First-principles data

| Crystal | Symmetry | System | Method | Remark | Result |
|---|---|---|---|---|---|
| Ag₃Te₂ | P4̄2₁m, tetragonal | (001) surface, 15.4 Å thick film | r2SCAN meta-GGA | - | surface energy 0.26 J/m2 |
| La₂Pt₆Zn | P3̄m1, trigonal | - | DFT (PBEsol) | - | formation energy -0.84 eV/atom |
| GaIrSrZn | R3m, rhombohedral | neutral Ir-site vacancy, 32-atom supercell, referenced to the pure elements | DFT (PBEsol) | - | formation energy 1.13 eV |
| CoCl3 | P-31m | sheet, 4 layers | DFT-LDA | - | electron affinity 5.75 eV |
| GeO₈Zr₃ | I4̄2m, tetragonal | Se-on-Ge substitution, 1 out of 4 | HSE06 hybrid DFT | - | lattice constant a 5.034 Å; lattice constant c 10.46 Å; mean distance from the doped site to its 4 nearest neighbours 1.898 Å; change in volume per atom 1.337 % |
| ScTi₃ | Pmmn, orthorhombic | (001) surface, 5.2 Å thick film | HSE06 hybrid DFT | - | theoretical band gap 0.00 eV |
| HgS₅Se₂Zn₆ | Cm, monoclinic | As-on-S substitution (site 1 of 5), 1 out of 15 | DFT-LDA | doubtful: it includes the strain energy of another functional's geometry | substitution energy 2.48 eV |
| CdS₆Se₂Zn₇ | P1, triclinic | neutral Zn-site vacancy (site 7 of 7), 32-atom supercell, referenced to the pure elements | MS0 | doubtful: it includes the strain energy of another functional's geometry | formation energy 4.13 eV |
| Al₂Ga₂Mg | I4/mmm, tetragonal | neutral Al on the Mg site, 45-atom supercell | r2SCAN+SOC | doubtful | density of states within about 0.4 eV of the Fermi level 0.260 states/eV per atom |
| GeYZr | I4/mmm, tetragonal | As-on-Ge substitution, 1 out of 10 | HSE06 hybrid DFT | - | density of states within about 0.4 eV of the Fermi level 0.839 states/eV per atom |
| CrB-type BMn | - | (001) surface, 8.8 Å thick film | HSE06 hybrid DFT | - | work function 4.42 eV |
| Ag₂BiSbSe₄ | Imma, orthorhombic | (110) surface, 8.6 Å thick film | SG4 | doubtful: it includes the strain energy of another functional's geometry | surface energy 0.29 J/m2 |
| Co₄Sb₂Sc | P4₂/mnm, tetragonal | (100) surface, 7.3 Å thick film | DFT (PBEsol) | - | magnetic moment 0.83 μB/atom |
| BiNbO4 | I41/a | (001) surface, 8.4 Å film | MACE-MPA-0 (machine-learned potential) | - | surface energy 0.43 J/m2 |
| MgTiZn₂ | P4/mmm, tetragonal | Hg-on-Zn substitution, 1 out of 16 | optB88-vdW | - | density of states within about 0.4 eV of the Fermi level 0.601 states/eV per atom |
| Nb₁₀Ti | C2/m, monoclinic | - | DFT (PBEsol) | - | density of states within about 0.4 eV of the Fermi level 1.442 states/eV per atom |
| Co2AlSi2 | P-3m1 | Be substituting for Si, 25% Be | rSCAN | - | density of states within about 0.4 eV of the Fermi level 0.581 states/eV per atom |
| AgScZn₂ | F4̄3m, cubic | Mg-on-Ag substitution, 1 out of 8 | r2SCAN+SOC | - | density of states within about 0.4 eV of the Fermi level 0.367 states/eV per atom |
| C₃NNb₆ | R3, rhombohedral | neutral Nb-site vacancy (site 1 of 2), 40-atom supercell, referenced to the pure elements | DFT (PBEsol) | - | formation energy 4.59 eV |
| La₄O₄Sb₃ | C2, monoclinic | neutral La-site vacancy (site 2 of 3), 33-atom supercell | DFT (PBEsol) | - | density of states within about 0.4 eV of the Fermi level 0.288 states/eV per atom |
| CrRuIr6 | P4/mmm | Ag substituting for Ru, 1 in 4 | r2SCAN meta-GGA | - | density of states within about 0.4 eV of the Fermi level 0.843 states/eV per atom; spin polarisation near the Fermi level 12.15 %; largest spin moment on one atom 2.560 μB |
| Pb₄Se₃Te | P4/mmm, tetragonal | (110) surface, 12.4 Å thick film | DFT (PBEsol) | - | theoretical band gap 0.67 eV |
| MoReS₆Ti | - | neutral S-site vacancy (next to 2 Mo and 1 Ti) in a sheet, 27-atom supercell | r2SCAN+SOC | - | density of states within about 0.4 eV of the Fermi level 0.229 states/eV per atom |
| AsCdNTh | R3̄m, rhombohedral | P-on-N substitution, 1 out of 8 | r2SCAN+D4 | - | substitution energy 2.23 eV |